A Sr dopant on a Ca site in PbCl2-type CaF₂ (1 in 8) was studied in ωB97X, where its calculated largest energy gap near the Fermi level equals 14.78 eV and its calculated E_gap (HOMO-LUMO) equals 14.78 eV. When undoped CaF2 (Fm-3m) is measured, the band gap is 12.1 eV (bulk).
Within PBE0, Ba₂MgH₆ [P3̄m1] is found to have a calculated VBM–CBM gap of 4.53 eV.
Sc₄TeS₃Se [P1̄] was studied in r2SCAN meta-GGA, where its cell volume per atom equals 21.6 Å³/atom.
Rb₂PdO₂ [Immm] was studied in MS0 (remark: doubtful: it includes the strain energy of another functional's geometry), where its formation energy per atom equals -1.12 eV/atom.
The (11-20) surface of Fe3CoNi [R3m] (4.9 Å film) was studied in GGA-PBEsol (remark: not the ground state), where its DOS within ~0.2 eV of EF equals 1.070 states/eV per atom, its spin polarisation of the electronic states near the Fermi level equals -60.69 % and its highest spin moment of any atom equals 2.928 Bohr magnetons.
Within HSE06 hybrid DFT, Nb₁₄PtSn [Cmmm] is found to have a DOS within ~0.4 eV of EF of 0.802 states/eV per atom.
Within r2SCAN meta-GGA, a Se dopant on a Cl site (14-fold site) in YH₆Cu₃O₆Cl₃ [P3̄m1] (1 in 6) (remark: not the ground state; doubtful: the cells may be in different spin or electronic states, so their differences needn't come from the stated change) is found to have a total spin moment ms of the cell of 7 Bohr magnetons.
BaCa₂Mg₂Sn₂(101̄1) [R3̄m] (8.7 Å film) was studied in mBEEF (remark: doubtful: it includes the strain energy of another functional's geometry), where its surface energy σ equals 0.72 J m-2.
A neutral Zn-on-Bi antisite (site 1 of 2) in Sr8ZnBi5 [I-4] (28-atom cell, from the pure elements) was studied in PET-OMAD-S (machine-learned potential), where its defect formation enthalpy ΔHf equals 2.53 eV.
MgCr₅Te₃Se₅ [Cm] was studied in r2SCAN meta-GGA (remark: doubtful: the average over energy may be far from the value at the Fermi level itself, and can even change the other way), where its DOS within ~0.4 eV of EF equals 0.175 states/eV per atom.
Within PBEsol+DMFT, a sheet of MnCoSe2 [P-4m2] (3 layers) is found to have a maximum PM-phase persistent d-shell moment of 2.807 Bohr magnetons and a largest instantaneous d-shell moment m_inst of 3.245 Bohr magnetons.
Within DFT-LDA, a neutral Mg-on-Ge antisite in MgAl2GeN4 [Pm] (32-atom cell, from the pure elements) (remark: doubtful: it includes the strain energy of another functional's geometry) is found to have a defect formation enthalpy ΔHf of 2.31 eV.
The (110) surface of MnFe4Al3 [P4/mmm] (4.0 Å film) was studied in PBEsol+DMFT, where its maximum PM-phase persistent d-shell moment equals 3.601 Bohr magnetons and its largest instantaneous d-shell moment m_inst equals 3.740 Bohr magnetons.
Zr₄Cu₃(110) [I4/mmm] (11.4 Å film) was studied in r2SCAN meta-GGA, where its surface energy σ equals 1.76 J m-2.
Within r2SCAN meta-GGA, Rb₃NbSe₂Te₂ [Fmm2] is found to have an isotropic shear modulus μ (Hill approximation) of 4.81 GPa, a Young's modulus (Voigt–Reuss–Hill average) of 12.88 GPa, a Poisson's ratio νH in the Hill approximation of 0.340, a longitudinal wave speed cL in a polycrystal of 2.251 km/s, a polycrystalline transverse sound velocity of 1.110 km/s and a Debye temperature from elastic constants of 108.0 K.
Y₄NbN₅ [I4] was studied in r2SCAN+SOC, where its calculated VBM–CBM gap equals 0.00 eV.